{"formula": "Zr2TiO", "sg": "C2/c", "xc": "DFT-r2SCAN", "mean nearest-neighbour (NN) distance of zirconium for a coordination number of 2 [Å]": 2.248, "mean nearest-neighbour (NN) distance of titanium for a coordination number of 2 [Å]": 2.113}